formula  space group  case  functional  remark  highest-frequency Γ mode without LO–TO splitting [cm-1]
TaTi2Mo5  I4/mmm  -  PBEsol  without LO-TO splitting  298
FeAlGe  P4/nmm  +2.25% shear, axes [110] and [001]  PET-OMat-S (machine-learned potential)  without LO-TO splitting  343